Computed values

r²SCAN run on InNi3Sn2 (space group P6/mmm) finished: E_form = -0.24 eV per atom
r2SCAN+rVV10 run on PtSiS (space group Pbca) finished: E_form = -0.81 eV per atom
r²SCAN run on CoNaO4Pt (space group Pnma) finished: E_form = -1.16 eV per atom
PBEsol run on Mg6Pd3Sn (space group P4/mmm) finished: E_form = -0.45 eV per atom
r²SCAN run on Cd3STe2 (space group Cc) finished: E_form = -0.63 eV per atom
r²SCAN run on RaTl (space group Cmcm) finished: E_form = -0.42 eV per atom
r2SCAN+rVV10 run on CdSiTe4Zn (space group I-4) finished: E_form = -0.32 eV per atom
r²SCAN run on Au4Be3 (space group P4/mmm) finished: E_form = -0.09 eV per atom
optB86b-vdW run on As2Ge3 (space group R-3m) finished: E_form = 0.08 eV per atom
r2SCAN+rVV10 run on Cs4P3RbSn (space group P21/c) finished: E_form = -0.50 eV per atom
r2SCAN+rVV10 run on CoNiBe2 (space group P4/mmm) finished: E_form = -0.34 eV per atom
r²SCAN run on Al3O6Y (space group Cmcm) finished: E_form = -3.40 eV per atom
r²SCAN run on Bi4Ge3Se6S6 (space group R3c) finished: E_form = -0.35 eV per atom
r²SCAN run on AuRa (space group Pnma) finished: E_form = -0.71 eV per atom
rev-vdW-DF2 run on tetragonal barium dicarbide (space group I4/mmm) finished: E_form = 0.00 eV per atom [expt.: formation enthalpy = -74.9 kJ/mol (298.15 K)]
r²SCAN run on C2Re2Sc (space group R-3m) finished: E_form = -0.24 eV per atom
r²SCAN run on O3RaTc (space group R-3m) finished: E_form = -2.33 eV per atom
r²SCAN run on lanthanum oxytelluride (space group P-3m1) finished: E_form = -3.19 eV per atom
r²SCAN run on Ca3MoN3 (space group P63/m) finished: E_form = -1.00 eV per atom
r2SCAN+rVV10 run on As2MoTe2 (space group P63/mmc) finished: E_form = -0.17 eV per atom
r²SCAN run on N5Ti4V (space group I4/m) finished: E_form = -1.83 eV per atom
r2SCAN+rVV10 run on K3V5O14 (space group P-1) finished: E_form = -2.55 eV per atom
r²SCAN run on Al5Bi3O12 (space group Ia-3d) finished: E_form = -2.52 eV per atom
r²SCAN run on scandium orthotantalate (space group P21/c) finished: E_form = -3.45 eV per atom
r²SCAN run on AlSb (space group P63mc) finished: E_form = -0.27 eV per atom [expt.: AlSb (zincblende, F-43m): formation enthalpy = -50.2 kJ/mol (300 K)]
r2SCAN+rVV10 run on AgI2Tl (space group I4/mcm) finished: E_form = -0.51 eV per atom
r²SCAN run on molybdenum dioxydifluoride (space group P-3) finished: E_form = -2.41 eV per atom [expt.: MoO2F2 (phase not stated): formation enthalpy = -1200 kJ/mol (298 K)]
r²SCAN run on In2P12Zn15 (space group C2/c) finished: E_form = -0.27 eV per atom
r²SCAN run on BaMgMn2O6 (space group P-31m) finished: E_form = -2.50 eV per atom
r²SCAN run on Ba3LaN8Ti2Zr2 (space group Cm) finished: E_form = -1.52 eV per atom
vdW-DF-cx run on Ti4NbTe4 (space group I4/m) finished: E_form = -0.72 eV per atom
HSE06+D3 run on GeS6Sn2 (space group P-31m) finished: E_form = -0.43 eV per atom